With r2SCAN+rVV10 with HSE06 band edges, we obtain for a substitutional nickel impurity at the gallium site in Ag2GaAlSe4 (I-4, #82) an unpaired electron count at charge 0 of 3 and an unpaired electron count at charge -1 of 2. Calculations on a gold monovacancy in silver tetrafluoroaurate (AgAuF4) (I4/mcm, #140) with r2SCAN with HSE06 band edges (remark: further charges may be stable) yield an unpaired electron count at charge +1 of 0.00, an unpaired electron count at charge 0 of 1, an unpaired electron count at charge -1 of 2 and an unpaired electron count at charge -2 of 1. With r2SCAN with HSE06 band edges, we obtain for a substitutional chlorine impurity at the oxygen site in X1-yttrium orthosilicate (site multiplicity 4, Wyckoff letter e, coordinates 0.11 0.12 0.94) (remark: further charges may be stable) an unpaired electron count at charge +1 of 0.00, an unpaired electron count at charge 0 of 1 and an unpaired electron count at charge -1 of 0.00. Calculations on a substitutional carbon impurity at the bismuth site in Ba2CaBi2 (Cmc21, #36) (on the 4a site, fractional coordinates 0, 0.18, 0.74) with r2SCAN+rVV10 with HSE06 band edges yield an unpaired electron count at charge 0 of 1 and an unpaired electron count at charge -1 of 0.00.